SiO<sub>2</sub> with an amorphous structure, one Ar atom, most favorable site in one cell, center to nearest glass atom 3.28 Å before insertion, shortest contact after insertion 3.30 Å for Ar–O; r2SCAN on r2SCAN+rVV10 geometries (remark: not checked against measurements; a learned potential made the glass); gas insertion energy E<sub>ins</sub> (w.r.t. the free gas, negative for binding): -0.09 eV